DFT results

Task: estimate the r²SCAN result for Ba$_2$B$_2$O$_5$ (barium pyroborate) (Pbcn, #60).
Answer: density 5.05 g/cm³, energy above competing phases 24 meV/atom and cohesive energy 6.36 eV/atom

Task: estimate the r²SCAN result for Zr$_{12}$Al$_3$N$_4$ (Pmm2, #25).
Answer: density 5.98 g/cm³, energy above competing phases 71 meV/atom, cohesive energy 6.18 eV/atom and states at Fermi level 0.45 per eV per atom

Q: What does r²SCAN give for Sc3Ru2ZnN (Fd-3m)?
A: The density is 6.52 g/cm³, the energy above competing phases is 181 meV/atom, the cohesive energy is 5.23 eV/atom and the states at Fermi level is 0.36 per eV per atom.

Q: What does r²SCAN give for TiPd6Ge (Fm-3m)?
A: The density is 10.67 g/cm³, the energy above competing phases is 83 meV/atom, the cohesive energy is 4.61 eV/atom and the states at Fermi level is 0.19 per eV per atom.

Task: estimate the r2SCAN+rVV10 result for triclinic TcSn7GaAg15Se8S16 (#1).
Answer: density 5.28 g/cm³, energy above competing phases 101 meV/atom and cohesive energy 3.44 eV/atom

Q: What does r²SCAN give for OsGe (P2$_1$3, #198)?
A: The density is 14.81 g/cm³, the energy above competing phases is 170 meV/atom and the cohesive energy is 5.88 eV/atom.

Q: What does r²SCAN give for BaSrSiO$_4$ (P3, #143)?
A: The density is 4.80 g/cm³, the energy above competing phases is 66 meV/atom and the cohesive energy is 6.07 eV/atom.

Task: estimate the r²SCAN result for B-diniobium pentoxide.
Answer: density 5.22 g/cm³, energy above competing phases -75 meV/atom and cohesive energy 6.73 eV/atom
Experimentally, Nb2O5 (C2/c) has a density of 5.29 g/cm³ (B, X-ray). Experimentally, Nb2O5 (phase not stated) has a cohesive energy of 6.85 eV per atom (atomization enthalpy at 298 K, from measured heats, thermochemical cycle).

Task: estimate the PBEsol result for Sc5Ir4Sn (P4/m).
Answer: density 10.70 g/cm³, energy above competing phases 63 meV/atom and states at Fermi level 0.57 per eV per atom

Q: What does r²SCAN give for Ag$_2$BiCuAl$_4$O$_{12}$ (Immm, #71)?
A: The density is 6.77 g/cm³, the energy above competing phases is 47 meV/atom and the cohesive energy is 4.92 eV/atom.

Q: What does r²SCAN give for GaAlO3 (R3c)?
A: The density is 5.32 g/cm³, the energy above competing phases is 15 meV/atom and the cohesive energy is 5.67 eV/atom.

Task: estimate the r²SCAN result for SrCa$_2$Ga$_2$Si$_2$ (Immm, #71).
Answer: density 3.52 g/cm³, energy above competing phases -3 meV/atom, cohesive energy 3.61 eV/atom and states at Fermi level 0.23 per eV per atom

Task: estimate the optB86b-vdW result for AsSe$_2$ (C2, #5).
Answer: density 5.13 g/cm³ and energy above competing phases 23 meV/atom

Q: What does r2SCAN+rVV10 give for BiTa$_6$O$_{10}$(AsO$_4$)$_5$ (P$\bar{4}$, #81)?
A: The density is 6.92 g/cm³, the energy above competing phases is 75 meV/atom and the cohesive energy is 5.82 eV/atom.

Task: estimate the r²SCAN result for SrLaFeMoO$_6$ (P2$_1$, #4).
Answer: density 6.32 g/cm³, energy above competing phases 36 meV/atom, cohesive energy 6.01 eV/atom and states at Fermi level 0.19 per eV per atom

Q: What does r²SCAN give for Ce7SnO16 (Fm-3m)?
A: The density is 7.15 g/cm³, the energy above competing phases is 74 meV/atom and the cohesive energy is 6.60 eV/atom.